Computed values

the gas-phase protolysis HfHI3 + H2 → HfH2I2 + HI was studied in collision-limit rate theory on ωB97M-V//ωB97X-D3(BJ) (remark: this method missed its lab check on rates; no saddle was found, and the real rate may be far lower), where its log10 of an upper bound on the rate constant in cm³ molecule⁻¹ s⁻¹ (100 °C, high-pressure limit) equals -32.7, its log10 of an upper bound on the rate constant in cm³ molecule⁻¹ s⁻¹ (200 °C, high-pressure limit) equals -27.3, its log10 of an upper bound on the rate constant in cm³ molecule⁻¹ s⁻¹ (300 °C, high-pressure limit) equals -23.7 and its log10 of an upper bound on the rate constant in cm³ molecule⁻¹ s⁻¹ (400 °C, high-pressure limit) equals -21.3.